{"formula": "Ge2MoCrTe6", "case": "two-dimensional crystal", "xc": "DFT-PBE", "VBM depth below vacuum [eV]": 5.05}
{"formula": "Ga6TeSe2S3", "case": "two-dimensional crystal, +1.6% uniaxial strain along a shortest lattice vector, other dimensions held", "xc": "r2SCAN+D3(BJ)", "remark": "doubtful", "VBM depth below vacuum [eV]": 6.25}
{"formula": "MoWS2Se2", "case": "two-dimensional crystal", "xc": "rev-vdW-DF2", "VBM depth below vacuum [eV]": 5.61}
{"formula": "BiSbSe3", "case": "sheet", "xc": "DFT-PBEsol", "VBM depth below vacuum [eV]": 5.62}
{"formula": "Sb2Te3", "case": "two-dimensional crystal, -3% biaxial strain in its plane", "xc": "DFT-PBE", "VBM depth below vacuum [eV]": 4.67}
{"formula": "WMoTe4", "case": "sheet", "xc": "DFT-r2SCAN", "VBM depth below vacuum [eV]": 4.96}
{"formula": "PbO", "case": "sheet, +3% uniaxial strain in its plane, at right angles to a shortest lattice vector", "xc": "DFT-HSE06", "VBM depth below vacuum [eV]": 5.16}
{"formula": "Ge2In2S5", "case": "two-dimensional crystal", "xc": "DFT-r2SCAN", "VBM depth below vacuum [eV]": 6.06}
{"formula": "HgPSeS2", "case": "two-dimensional crystal, on the lattice of HgSbSeS2", "xc": "LAK", "VBM depth below vacuum [eV]": 6.44}
{"formula": "GeS", "case": "two-dimensional crystal, on the lattice of GeSe", "xc": "DFT-PBE", "VBM depth below vacuum [eV]": 5.24}
{"formula": "ordered GeSe0.5Te0.5", "case": "two-dimensional crystal, +2% uniaxial strain in its plane, at right angles to a shortest lattice vector", "xc": "LDA+SOC", "VBM depth below vacuum [eV]": 4.49}
{"formula": "SnSO4", "case": "sheet, +1% biaxial strain in its plane", "xc": "DFT-PBE", "VBM depth below vacuum [eV]": 7.91}
{"formula": "Sb2S3", "case": "sheet, +1.2% uniaxial strain along a shortest lattice vector", "xc": "HSE06@PBE", "VBM depth below vacuum [eV]": 6.08}
{"formula": "GaS", "case": "two-dimensional crystal, on the lattice of GaSe", "xc": "rSCAN", "VBM depth below vacuum [eV]": 6.32}
{"formula": "In2TeSe", "case": "sheet", "xc": "r2SCAN+D3(BJ)", "remark": "doubtful", "VBM depth below vacuum [eV]": 5.62}
{"formula": "Hf3S5Se", "case": "two-dimensional crystal, -0.75% biaxial strain in its plane", "xc": "DFT-HSE06", "VBM depth below vacuum [eV]": 6.62}
{"formula": "ordered GaSe0.5S0.5", "case": "two-dimensional crystal", "xc": "RPBE", "remark": "doubtful", "VBM depth below vacuum [eV]": 5.80}
{"formula": "MoSe2", "case": "two-dimensional crystal", "xc": "DFT-PBEsol", "VBM depth below vacuum [eV]": 5.39}
{"formula": "ordered Hf0.5Zr0.5S2", "case": "two-dimensional crystal, +3% uniaxial strain in its plane, at right angles to a shortest lattice vector, other dimensions held", "xc": "DFT-PBE", "VBM depth below vacuum [eV]": 6.46}
{"formula": "TiSe2", "case": "two-dimensional crystal, on the lattice of SnSe2", "xc": "AM05", "VBM depth below vacuum [eV]": 5.73}
{"formula": "CdCl2", "case": "sheet", "xc": "DFT (LDA)", "VBM depth below vacuum [eV]": 8.15}
{"formula": "Al2ZnO4", "case": "two-dimensional crystal", "xc": "DFT-PBEsol", "VBM depth below vacuum [eV]": 4.69}
{"formula": "ZnSnTe2", "case": "two-dimensional crystal, -1.5% biaxial strain in its plane", "xc": "HSE06@PBE", "remark": "doubtful", "VBM depth below vacuum [eV]": 5.91}
{"formula": "ordered InSe0.5S0.5", "case": "two-dimensional crystal", "xc": "DFT-r2SCAN", "remark": "doubtful", "VBM depth below vacuum [eV]": 6.50}
{"formula": "SnGeS2", "case": "sheet, on the lattice of SnGeSe2", "xc": "RPBE", "remark": "doubtful", "VBM depth below vacuum [eV]": 5.30}
{"formula": "GeSb2Te4", "case": "two-dimensional crystal", "xc": "DFT-PBEsol", "VBM depth below vacuum [eV]": 4.86}
{"formula": "HfZrSe3Te", "case": "sheet", "xc": "DFT-r2SCAN", "VBM depth below vacuum [eV]": 5.08}
{"formula": "WSeTe", "case": "two-dimensional crystal, -1.2% biaxial strain in its plane", "xc": "WC", "VBM depth below vacuum [eV]": 4.74}
{"formula": "ScInSTe2", "case": "two-dimensional crystal, -1% biaxial strain in its plane", "xc": "DFT-PBEsol", "remark": "doubtful", "VBM depth below vacuum [eV]": 4.81}
{"formula": "GaInSSe", "case": "two-dimensional crystal, +0.5% biaxial strain in its plane", "xc": "HSE06@PBE", "VBM depth below vacuum [eV]": 6.49}
{"formula": "AgP2BiS6", "case": "two-dimensional crystal, on the lattice of AgP2BiSe6", "xc": "DFT-PBE", "remark": "doubtful: a control may not isolate what it is meant to, or may not be quite as described", "VBM depth below vacuum [eV]": 6.58}
{"formula": "GeSe", "case": "two-dimensional crystal", "xc": "DFT-PBEsol", "VBM depth below vacuum [eV]": 4.31}